Calculated properties

Crystal; Space group; System; Theory; Remark; Result
In2GaAl2As5; C2; -; DFT-LDA; -; hole effective mass (harmonic mean over directions) 0.097 m_e
K2HfH4F2; Amm2; -; HSE; -; hole effective mass (harmonic mean over directions) 1.627 m_e
Al2B3P4As; R3m; -; DFT-LDA; -; hole effective mass (harmonic mean over directions) 0.393 m_e
Pb8Se3S3Te2; F222; -; vdW-DF-cx; doubtful: the gap is so narrow that the bands may be inverted; hole effective mass (harmonic mean over directions) 0.111 m_e
KNaTaNbO6; Pmmm; -; GGA-PBEsol; doubtful; hole effective mass (harmonic mean over directions) 1.526 m_e
LaCrCl6; Fm-3m; -; r2SCAN+rVV10; -; "hole effective mass (harmonic mean over directions) 3.252 m_e; highest spin magnetic moment among all atomic sites 2.770 μB"
SiP (silicon phosphide); R3m; 2D slab, 1 layer thick; DFT-LDA; -; hole effective mass (harmonic mean over directions) 2.935 m_e
FrGaSSe; P-1; -; HLE16; -; hole effective mass (harmonic mean over directions) 3.215 m_e